C3HS5Cl (space group P1), element: C by DFT (r2SCAN) => mean screening shift of the C 1s core level -0.07 eV